{"formula": "extra potassium atom in organosilicate glass (SiCOH) with one methyl group per three Si", "case": "+1 charge state, average over supercells", "xc": "HSE06 on r2SCAN geometries", "remark": "not checked against measurements; the glass is a bond-switching model", "migration barrier over 10 Å from the lowest-energy site [eV]": 0.52}
{"formula": "an extra In atom in amorphous SiOₓ with x = 1.5", "case": "charge +1, mean over cells", "xc": "PBEsol on r2SCAN geometries", "remark": "not checked against measurements; the glass is a bond-switching model", "migration barrier over 10 Å from the lowest-energy site [eV]": 1.21}
{"formula": "an extra Zn atom in amorphous InGaZnO4", "case": "charge +2, mean over cells", "xc": "HSE06 on r2SCAN geometries", "remark": "not checked against measurements; a learned potential made the glass; a lower path may be missing", "migration barrier over 10 Å from the lowest-energy site [eV]": 2.01}
{"formula": "added Zn atom in a-Al₂O₃", "case": "+2 charge state, average over supercells", "xc": "DD-PBE0 on r2SCAN geometries", "remark": "not checked against measurements; a learned potential made the glass; a lower path may be missing", "migration barrier over 10 Å from the lowest-energy site [eV]": 2.65}
{"formula": "added Cu atom in a-Si₂N₂O", "case": "+1 charge state, average over supercells", "xc": "r2SCAN+rVV10 on r2SCAN geometries", "remark": "not checked against measurements; a learned potential made the glass; the guest binds to a flaw of the glass in some cells", "migration barrier over 10 Å from the lowest-energy site [eV]": 1.85}
{"formula": "Sc_i in a-SiCN:H ([H] = 39 at.%)", "case": "+1 charge state, average over supercells", "xc": "r2SCAN+rVV10 on r2SCAN geometries", "remark": "not checked against measurements; the glass is a bond-switching model; an electronic state is unsure", "migration barrier over 10 Å from the lowest-energy site [eV]": 4.03}
{"formula": "single Ru impurity atom in fluorosilicate glass (FSG) (SiOF) with 7% F", "case": "0 charge state, average over supercells", "xc": "HSE06 on r2SCAN geometries", "remark": "not checked against measurements; the glass is a bond-switching model", "migration barrier over 10 Å from the lowest-energy site [eV]": 1.13}
{"formula": "Ru dissolved interstitially in low-k organosilicate glass (SiCOH) with two CH3 groups for every three Si", "case": "+1 charge state, average over supercells", "xc": "r2SCAN", "remark": "not checked against measurements; the glass is a bond-switching model", "migration barrier over 10 Å from the lowest-energy site [eV]": 0.68}